Computed values

Calculations on ScAuGe (F-43m) (uniaxial [111] strain of +1.6%, laterally clamped) with GW (G0W0 from HSE06) yield a computed direct gap Eg,dir of 1.014 eV.

Calculations on Cu2Al2S3Te (C2) with DFT-HSE06 yield a computed direct gap Eg,dir of 2.400 eV.

Calculations on K3RbCl4 (Cmmm) with evGW0@r2SCAN yield a computed direct gap Eg,dir of 8.436 eV.

With DFT-HSE06, we obtain for YCd2SbO6 (R3) a computed direct gap Eg,dir of 3.505 eV.

With DFT-HSE06, we obtain for BeMgZn2S4 (P-42m) ((100) plane strained biaxially by -1.5%) a computed direct gap Eg,dir of 4.138 eV.

Calculations on MgCd2S2Te (P3m1) with MS2 yield a computed direct gap Eg,dir of 0.467 eV.

With DFT-r2SCAN, we obtain for In2Hf2O7 (C2/m) a computed direct gap Eg,dir of 3.240 eV.

Calculations on PbBi2HfO6 (R3) with AM05 yield a computed direct gap Eg,dir of 2.602 eV.

Calculations on RbLaAu2Br6 (R3) (at the lattice parameters of RbLaIn2Br6) with evGW@r2SCAN yield a computed direct gap Eg,dir of 4.655 eV.

With optB88-vdW, we obtain for Pb5S4Te (P3m1) a computed direct gap Eg,dir of 0.887 eV.

Calculations on GaAlB3N5 (R3m) with BEEF-vdW yield a computed direct gap Eg,dir of 3.384 eV.

With DFT-HSE06, we obtain for Ge3Si (R3m) ((0001) plane strained biaxially by +1%) a computed direct gap Eg,dir of 0.870 eV, an energy relative to the unstrained structure of 2.811 meV per atom and a mean biaxial stress (tension positive) of 1.860 GPa.